According to HSE06 on r²SCAN geometries, a Ga atom (bonded to 4 O at 1.83 to 1.89 Å) in gallium zinc oxide (amorphous, 5 Ga per 1 Zn) (quenched, defect-free, sample ID 6) (remark: such values missed their lab check; a learned potential made the glass) has a quadrupole coupling C_Q of ⁷¹Ga of 28.0 MHz.

According to HSE06 on r²SCAN geometries, an O atom (neighbours Ga at 1.85 Å (which has 5 O), In at 2.10 Å (4 O), In at 2.11 Å (5 O); 2.75 Å from the defect) at an O vacancy holding one H (charge 0; as H on metal; the missing O was bonded to 2 In and 1 Ga; nearest metals In at 1.7 Å, In at 2.1 Å, Ga at 2.9 Å, Zn at 3.0 Å and Ga at 3.1 Å) in a-InGaZnO4 (low density, 5.53 g/cc) (remark: a learned potential made the glass; it may ionize in a larger cell; this form is never the stable one in HSE06) has a net s spin on the atom (in its PAW sphere) of 0.006 electrons and a net p spin on the atom (in its PAW sphere) of 0.054 electrons.

At the r²SCAN+rVV10 level, octafluorocyclobutane adsorbed on amorphous Al2O3 with 7.2 F per nm² (coverage 0.90 × 10¹⁴ cm⁻², molecular state) (remark: one small patch, and a learned potential made the glass; the surface is metastable, as it has a lower form) shows a net Bader charge on the adsorbate of -0.02 e and a vacuum level shift on adsorption of -0.51 eV.

At the PBEsol ΔSCF on r²SCAN+rVV10 geometries level, a surface O atom (bonded to H and 2 Zn; donating an H bond to O; 0.2 Å above the adsorbate-free surface's top heavy atom) beside reacted iPrOH (split into C3H7O (on Zn) and H (on O)) on hydroxylated w-ZnO(0001) with a bridging OH coverage of 5.6 nm⁻² (coverage 0.92 × 10¹⁴ cm⁻²) (remark: the slab has an unscreened polarization field; the slab's own field lowers the top's lines by roughly 0.2 eV against the substrate's; other products may be lower) shows a core-level O 1s binding energy (from the vacuum level of the adsorbate-free surface, calibrated to one measured line) of 533.57 eV and a core-level O 1s binding-energy shift (relative to the substrate's own line) of 0.04 eV.

At the HSE06 level, Cr incorporated on the Ge sublattice in rutile germania in #136 (charge -1, spin 3/2, about D2h symmetry, nucleus: O with 3 Ge at 1.87 to 1.92 Å, 3.94 Å from the atom with the most spin, mean of 8 alike) shows an isotropic ¹⁷O hyperfine coupling a of -0.37 MHz, an axial ¹⁷O hyperfine coupling b (A∥ = a + 2b) of -0.20 MHz, a quadrupole coupling eQVzz/h of ¹⁷O of 7.99 MHz, a field-gradient asymmetry η of 0.04, a net spin on the atom (in its Voronoi cell) of 0.001 electrons and a net p spin on the atom (in its PAW sphere) of 0.001 electrons.

According to r²SCAN, Ta at the coincidence interface of Ir(111) with cubic (3C) SiC(111) terminated by Si (solute on the most open Ir site, one per 0.77 nm², 4:3 cell match, 30° rotation, SiC strain 1.9% and 1.9%) (remark: not checked against measurements; an idealized interface, with no sites tried inside the SiC) has a segregation energy from a substitutional site in bulk Ir (negative if bound) of -0.18 eV.

According to r²SCAN, an In atom (bonded to 6 O; 2.76 Å from the defect) at interstitial H (charge -1; as a hydroxyl; nearest metals In at 2.7 Å, In at 2.8 Å, Zn at 2.9 Å, In at 3.2 Å and In at 3.3 Å) in amorphous In-Ga-Zn oxide (In:Ga:Zn = 10:1:1) (remark: not checked against measurements; a learned potential made the glass; it may ionize in a larger cell; metals trap two of the electrons, and in HSE06 such forms are almost never as stable as charge +1; without the cell's charged background, about 0.2 eV higher per unit of positive charge; with the core hole its sign may differ) has an initial-state In 1s binding-energy shift (relative to its element's mean in the defect-free film) of -0.05 eV and an initial-state In 1s binding-energy shift (relative to the same atom without the defect) of 0.28 eV.

According to binary-encounter-Bethe (BEB) theory on Hartree-Fock orbitals with an ωB97M-V threshold, gaseous Pd(NH2)(hfac) (name: amido(hexafluoroacetylacetonato)palladium) (remark: not checked against measurements) has an electron-impact ionization rate coefficient (Maxwellian electrons, kT = 2 eV) of 2.6e-16 m³/s, an electron-impact ionization rate coefficient (Maxwellian electrons, kT = 3 eV) of 2.2e-15 m³/s, an electron-impact ionization rate coefficient (Maxwellian electrons, kT = 5 eV) of 1.6e-14 m³/s and an electron-impact ionization rate coefficient (Maxwellian electrons, kT = 10 eV) of 1e-13 m³/s.

At the r²SCAN + one-dimensional multiphonon theory with HSE06 coupling level, a vacancy of Ge next to interstitial H in zinc-blende SiGe in F-43m (an ordered alloy, net spin 0 μB at charge -1 and 1 μB at charge -2) (remark: the same atoms are lower as another defect; the spin is unsure; such values missed their lab check badly, and real capture can be far faster) shows a direct multiphonon capture cross-section at 300 K (electron capture at charge -1) of 1.9e-17 cm².

According to r²SCAN ΔSCF, interstitial H in ZnSe (zinc(II) selenide) (charge +1, atom: Zn with 3 Se at 2.37 Å, 2.1 Å from the defect) (remark: such values missed their lab check, which had only other elements) has a core-level Zn 2p binding-energy shift (relative to the perfect crystal) of 0.96 eV, an initial-state part of the Zn 2p shift (relative to the perfect crystal) of 1.02 eV and a final-state (screening) part of the Zn 2p shift (relative to the perfect crystal) of -0.06 eV.

At the harmonic transition-state theory on r²SCAN+rVV10//rev-vdW-DF2 level, the reaction CH3C(CH2)NCH2* → CH3C(CH2)NCH* + H* on Ni/Si-terminated NiSi(010) (axes b < a < c) (remark: the same calculation in rev-vdW-DF2 missed its lab check on barriers) shows a log10 of the forward rate constant in s⁻¹ (200 °C) of -1.9, a log10 of the forward rate constant in s⁻¹ (300 °C) of 0.8, a log10 of the forward rate constant in s⁻¹ (400 °C) of 2.6, a log10 of the backward rate constant in s⁻¹ (300 °C, per site at unit coverages) of 4.4 and a log10 of the reaction probability per collision from the gas (300 °C) of 0.0.

According to r²SCAN+rVV10, a wurtzite-phase Ga0.67Sc0.33N (0001) layer between two grounded Ti-terminated TiB2 (0001) contacts (8 cation monolayers, ordered supercell with zigzag chains of the less abundant cation, AlB2-type TiB2 strained to match the film in-plane, single-domain) (remark: not checked against measurements; the electrode is strained by up to 5.3%; an interface reacted; rough, as the potential in the film isn't linear) has an out-of-plane electric field in the film (negative if it opposes the polarization) of 2.0 MV/cm.